First-principles data

SrAg2Si2 (I4/mmm); revPBE; formation energy -0.32 eV/atom
MnFe₂Pd₄Co₅ (Pmm2); SevenNet-l3i5 (machine-learned potential); formation energy -0.04 eV/atom
Zr₃Ti₄N₇ (Immm); PET-OMat-S (machine-learned potential); formation energy -1.75 eV/atom
Gd₂EuO₃ (Imm2); MACE-MPA-0 (machine-learned potential); formation energy -2.92 eV/atom
BaSrSnZrO₆ (Pmmm); r2SCAN meta-GGA; formation energy -3.03 eV/atom
KZrPBr2 (P-6m2); DFT (PBE); formation energy -1.26 eV/atom
LuScTa2O8 (I-4); DFT (PBE); formation energy -3.20 eV/atom
InGaN₂ (P3m1); DFT-LDA; formation energy -0.56 eV/atom
Si₂GeSn (P3m1); DFT (PBE); formation energy 0.14 eV/atom
TaNbSe₅ (Imma); DFT (PBEsol) (remark: doubtful: it includes the strain energy of another functional's geometry); formation energy -0.36 eV/atom
In3Ga3AsSb5 (Cm); PET-OMAD-S (machine-learned potential); formation energy -0.11 eV/atom
Ti3Nb2WN6 (Cmmm); revTPSS (remark: doubtful: it includes the strain energy of another functional's geometry); formation energy -1.16 eV/atom